Task: estimate the DFT (r2SCAN) result for cubic Cu (copper) (#225) (in tension along [221], other stresses relaxed).
Answer: tensile modulus at low strain 193 GPa

Task: estimate the RPBE//rev-vdW-DF2 result for TiCl3/TiSi(210) (Si termination, lattice parameters b < c < a) (remark: the same calculation in rev-vdW-DF2 missed its lab check on binding energies).
Answer: ΔG_ads (harmonic approximation, 200 °C, 10 Pa) -0.35 eV, ΔG_ads (harmonic approximation, 300 °C, 10 Pa) -0.07 eV and ΔG_ads (harmonic approximation, 400 °C, 10 Pa) 0.21 eV

Q: What does B2GP-PLYP-D3(BJ)//ωB97X-D3(BJ) give for gaseous TaF5(NH3) (name: amminepentafluorotantalum) (remark: not checked against measurements)?
A: The vertical IP is 13.64 eV, the IE_ad (cation made up of loosely associated fragments) is 10.67 eV, the adiabatic electron affinity is 0.30 eV and the E(neutral) − E(anion) at the anion's equilibrium geometry is 1.12 eV.

Task: estimate the harmonic transition-state theory on RPBE//rev-vdW-DF2 result for HCN* dissociation to CH* + N* over Si-terminated HfSi(210) (lattice constants b < c < a).
Answer: 200 °C forward rate constant, log10(k/s⁻¹) 5.1, 300 °C forward rate constant, log10(k/s⁻¹) 6.5, 400 °C forward rate constant, log10(k/s⁻¹) 7.5, log10 kb (s⁻¹ per site, unit coverages) at 300 °C -1.3 and log10 of the reactive sticking coefficient at 300 °C -2.5

Task: estimate the r2SCAN+rVV10//rev-vdW-DF2 result for MoH2Cp2 adsorbed on Mo/N-terminated β-Mo2N(001) (remark: the same calculation in rev-vdW-DF2 missed its lab check).
Answer: E_ads (negative if bound) -4.25 eV and formation energy relative to Mo(s), CH4(g) and H2(g) 8.93 eV

Q: What does rev-vdW-DF2//r2SCAN+rVV10 give for BF3 on an initially clean (111) surface of Cu2O (coverage 0.81 per nm², intact) (remark: not checked against measurements)?
A: The adsorption energy E_ads (negative = exothermic) is -1.01 eV.

Task: estimate the harmonic transition-state theory on rev-vdW-DF2 result for the reaction BH2Br* → BH2* + Br* on Mo(110) (remark: this method missed its lab check on barriers; the saddle is mainly another motion than the bond's breaking).
Answer: 200 °C forward rate constant, log10(k/s⁻¹) 12.1, 300 °C forward rate constant, log10(k/s⁻¹) 12.1, 400 °C forward rate constant, log10(k/s⁻¹) 12.2, log10 kb (s⁻¹ per site, unit coverages) at 300 °C 2.4 and log10 of the reactive sticking coefficient at 300 °C 0.0

Q: What does a mean-field microkinetic model on rev-vdW-DF2 (worse than guessing on published processes) give for thermal AB-cycle ALD of RhAl (A = RhH(PF3)4, B = Al(CH3)3) on Al/Rh-terminated RhAl(110) (doses: 10 Pa for 2 s then 100 Pa for 10 s, with 5 s purges) (remark: this model missed its lab check; growth from the precursor alone may be false; saturation is unsure, as dense layers rebuild the surface; no growth of RhAl, with solid C favoured; that may be false, as this functional puts deposition too far uphill)?
A: The net Al growth per cycle at 100 °C is 0.00 atoms/nm², the net Rh growth per cycle at 100 °C is 0.00 atoms/nm², the net Al growth per cycle at 200 °C is 0.00 atoms/nm² and the net Rh growth per cycle at 200 °C is 0.00 atoms/nm².

Q: What does HSE06 on r2SCAN+rVV10 geometries give for orthorhombic Pbcn HfO2 (clamped to the polar phase's (001) plane at -2% biaxial strain, in its own lowest orientation) (remark: not checked against measurements)?
A: The film energy relative to the polar orthorhombic phase (Pca2_1) film is -47.5 meV per formula unit.

Q: What does RPBE give for diffusion of the Mo vacancy along the coincidence interface of tetragonal MoSi2(110) with Si-terminated 3C-SiC(111) (matched at 4:9 surface cells, rotated by 0.1°, SiC strained by -2% and -2.3%) (remark: the same calculation in r2SCAN missed its lab check; an idealized interface; may depend on the cell's width)?
A: The energy barrier to migration along [-111] is 3.45 eV, the Em in the plane, perpendicular to [-111] is 3.67 eV, the excess migration barrier over bulk for the easiest direction is -1.88 eV and the migration barrier in the easiest direction minus the bulk's, plus the segregation energy is -3.26 eV.

Q: What does PBEsol + Landauer transport give for the Ir2Si-terminated MnP-type IrSi(101) / 7 atomic planes of Ta-terminated rock-salt TaN(111) / Ir2Si-terminated MnP-type IrSi(101) junction (listed from the bottom up, matched at 4:12:4 surface cells, strained by up to 3.1%, each crystal's close-packed rows turned from the last one's by 13° then 13°, the two leads aligned) (remark: the same calculation in r2SCAN missed its lab check on sharp joins of pure metals; an idealized interface; a layer is distorted or partly rebuilt; a lower structure may exist)?
A: The resistance–area product (RA) is 7.68 fΩ m², the mean probability of electron backscattering at the interface is 63.7 % and the Landauer–Büttiker conductance per unit area is 0.08292 ×10¹⁵ S/m².

Q: What does hybrid DFT (HSE06) give for As on N's site next to As on N's site in wurtzite GaN (P63mc) (in its lowest form at each charge) (remark: not checked against measurements)?
A: The (+2/+1) CTL above the VBM is 1.17 eV, the pressure coefficient of ε(+2/+1) − EV is 6 meV/GPa and the d[EC − ε(+2/+1)]/dP is 32 meV/GPa.